Computed values

Li2PtP2O7 in Imma
functional: PET-OMat-S (machine-learned potential)
remark: without LO-TO splitting
highest Γ-point phonon frequency: 1149 cm⁻¹

AlB2-type niobium diboride, uniaxial strain ε = -1% along [0001]
functional: SevenNet-l3i5 (machine-learned potential)
remark: without LO-TO splitting
highest Γ-point phonon frequency: 788 cm⁻¹

Zn3S2Se in P3m1
functional: SevenNet-0 (machine-learned potential)
remark: without LO-TO splitting
highest Γ-point phonon frequency: 290 cm⁻¹

Zr5C2N3 in R-3m
functional: PET-OMAD-S (machine-learned potential)
remark: without LO-TO splitting
highest Γ-point phonon frequency: 603 cm⁻¹

Ti3Mn3InSb in Amm2
functional: PET-OMat-S (machine-learned potential)
remark: without LO-TO splitting
highest Γ-point phonon frequency: 284 cm⁻¹

Mn2FePtPd4 in Pmm2
functional: MACE-MPA-0 (machine-learned potential)
remark: not the ground state; without LO-TO splitting
highest Γ-point phonon frequency: 225 cm⁻¹

Cu2SnGeO6 in R3
functional: SevenNet-0 (machine-learned potential)
remark: without LO-TO splitting
highest Γ-point phonon frequency: 569 cm⁻¹

Cd2SeTe in P3m1, -1% (11-20) biaxial strain
functional: Stillinger-Weber (force field)
remark: without LO-TO splitting
highest Γ-point phonon frequency: 245 cm⁻¹

W2NbCN2 in Pm
functional: PET-MAD-S 1.6 (machine-learned potential)
remark: without LO-TO splitting
highest Γ-point phonon frequency: 715 cm⁻¹

Ge3As4 in Fd-3m
functional: PET-OMAD-S (machine-learned potential)
remark: without LO-TO splitting
highest Γ-point phonon frequency: 234 cm⁻¹

lithium gallate (LiGaO2) in R-3m, constrained to the LiInO2 lattice
functional: MACE-MPA-0 (machine-learned potential)
remark: without LO-TO splitting
highest Γ-point phonon frequency: 455 cm⁻¹

tin monoxide (SnO), sheet
functional: MACE-MPA-0 (machine-learned potential)
remark: without LO-TO splitting
highest Γ-point phonon frequency: 409 cm⁻¹